Simulation summary

clean Cu(100), ordered monolayer of the thiol C12H26S (R-SH → RS* + ½ H2, R = dodecyl)
functional: optB88-vdW on rev-vdW-DF2 geometries
remark: not checked against measurements; without the metal adatoms that real thiolates bind; a small difference, which magnifies errors
reaction energy per additional molecule as coverage goes from 3.94 to 4.51 nm⁻² (negative if favourable): -2.3 eV
reaction energy per additional molecule as coverage goes from 4.51 to 5.26 nm⁻² (negative if favourable): -2.7 eV